Computed values

[r2SCAN+rVV10] HfI4/a-SiO2 (dried surface, strained exposed Si, 1.4 free OH nm⁻²), coverage 0.69 per nm², intact (remark: one small patch, and a learned potential made the glass; the surface is metastable, as it has a lower form; at best metastable, as a reacted form is lower in r2SCAN+rVV10): shortest adsorbate–surface Hf–O distance = 2.27 Å, shortest hydrogen bond donated by surface O-H groups, H···I distance = 2.80 Å, maximum adsorption-induced Hf–I bond length change = 0.101 Å